Simulation summary

Q: What does PET-OMat-S (machine-learned potential) give for Sn2Zn3MgGe2N8 (P1)?
A: The modulus of rigidity (Hill average) is 74.30 GPa, the Young's modulus (Voigt–Reuss–Hill average) is 188.7 GPa, the largest normal-mode wavenumber at the simulation cell's Brillouin-zone center is 687.3 1/cm, the formation energy referenced to the Pc phases of Zn2SnGeN4 and Mg2SnGeN4 is 3.170 meV atom⁻¹, the Poisson's ratio (Voigt–Reuss–Hill average) is 0.270 and the longitudinal sound velocity vl (polycrystalline) is 6.409 km s⁻¹.

Task: estimate the HSE result for a thin film exposing the (101) face of MgLiN (≈12 Å thick, Li → Cu substitution at the outermost Li sites).
Answer: theoretical direct band gap 2.296 eV

Q: What does PET-OMat-S (machine-learned potential) give for the (010) facet of Ta2GeSi3 (Amm2) (7.0-Å-thick slab)?
A: The specific surface energy is 1.79 J m-2.

Task: estimate the WC result for the (11-20) facet of Al2Ga3P5 (R3m) (3.9-Å-thick slab) (remark: doubtful: it includes the strain energy of another functional's geometry).
Answer: specific surface energy 0.77 J m-2

Q: What does GGA-PBE give for Sn3CSi12 (I-4m2)?
A: The N(E) within ~0.4 eV of EF is 0.191 states/eV per atom.

Q: What does GGA-PBEsol give for Ta2Ti3Si3 (Ama2)?
A: The N(E) within ~0.4 eV of EF is 0.766 states/eV per atom.

Q: What does LDA give for the (10-10) facet of NiMnS2 (R-3m) (3.8-Å-thick slab)?
A: The N(E) within ~0.2 eV of EF is 0.716 states/eV per atom, the spin polarization near the Fermi level is -7.27 % and the largest single-site spin moment (m_max) is 2.205 Bohr magnetons.

Task: estimate the GGA-PBE result for NiPd2IrGe2 (P4/nmm).
Answer: N(E) within ~0.4 eV of EF 0.448 states/eV per atom